DFT results

At the r2SCAN+rVV10 level, CsCdAmTe3 in Cmcm shows a magnetic moment at the Am site of 6.24 μ_B.

At the DFT (r2SCAN) level, Ca3CeNp2N6 in C2/m shows an effective mass of holes in the b direction of 1.5 m_e and a hole eff. mass (32° from ab-plane normal) of 17 m_e.